{"formula": "HfSiO4", "sg": "I41/amd", "case": "Ba on Si's site", "xc": "r2SCAN", "Bader charge of the Ba atom in charge state +3 [e]": 1.58, "Bader charge of the Ba atom in charge state +2 [e]": 1.58, "Bader charge of the Ba atom in charge state +1 [e]": 1.56, "Bader charge of the Ba atom in charge state 0 [e]": 1.52, "Bader charge of the Ba atom in charge state -2 [e]": 1.49}